DFT results

r2SCAN+rVV10 gives Sr₆NiPt in P312 a computed band gap of 0.00 eV.
HISS gives the (001) surface of orthorhombic LaYO3 in Pnma (11.7 Å film) a computed band gap of 4.80 eV.